First-principles data

According to DFT (r2SCAN), GaSc<sub>4</sub>YN<sub>6</sub> (space group P3m1, no. 156) (with the lattice vectors of YSc<sub>4</sub>InN<sub>6</sub>) has a bulk modulus of 168 GPa.
According to MACE-MPA-0 (machine-learned potential), Ta<sub>3</sub>HfC<sub>3</sub>Si (space group R3m, no. 160) has a bulk modulus of 224 GPa.